Computed values

Ca-Ni-In compound Ca3Ni8In [R3m, rhombohedral] | OFR2 (remark: doubtful: it includes the strain energy of another functional's geometry) | formation energy -0.18 eV/atom
TlHfS2F [P21/m, monoclinic], neutral vacancy on the sulfur sublattice (VS) (2-fold site), relative to the pure elements, supercell of 30 atoms | r2SCAN | formation energy 4.15 eV
Y-Ni-Au compound Y5NiAu4 [P4/mmm, tetragonal], (101) facet, 6.9 Å thin film | HISS (remark: doubtful: it includes the strain energy of another functional's geometry) | surface energy 1.18 J/m2
L12 TiPt3, hafnium-on-platinum substitution (HfPt), 1 of 24 replaced | PBEsol (remark: doubtful) | density of states within about 0.4 eV of the Fermi level 0.658 states/eV per atom
cesium vanadium iodide (CsVI3) [P63/mmc, hexagonal], (10-10) facet, 13.8 Å thin film | HSE12 (remark: not the ground state) | ionization potential 5.62 eV
Ga3AlAs4 [Pmm2] | r2SCAN | calculated widest gap near the Fermi level 1.284 eV | calculated gap between filled and empty levels 1.284 eV [observed: Ga0.75Al0.25As (alloy, F-43m): band gap 1.81 eV (film, 300 K, direct, reflectivity)]
cesium indium vanadium chloride (CsInVCl6) [P312, trigonal], (11-20) facet, 6.5 Å thin film | MACE-MPA-0 (machine-learned potential) (remark: not the ground state) | surface energy 0.18 J/m2
AtBr2Cl [Cmc21, orthorhombic] | LDA | electron effective mass 0.30 m_e
ScAsTe [Pnma], (010) surface, 5.8 Å film | r2SCAN | mean distance to the nearest neighbour 2.756 Å | distance between the film's outermost nuclei 4.166 Å | shortest distance between two atoms 2.579 Å
AgZn2GaSe4 [Pm], Br substituting for Se (next to 1 Ga and 3 Zn), 1 in 16 | PBEsol | substitution energy 0.73 eV
ordered CdS0.25Se0.75 [Pmn21, orthorhombic] | HSEsol | calculated widest gap near the Fermi level 1.547 eV | calculated gap between filled and empty levels 1.547 eV
SnZrO3 [R-3], neutral O vacancy, 40-atom cell, from the pure elements | HSE06 (remark: doubtful: it includes the strain energy of another functional's geometry) | formation energy 5.57 eV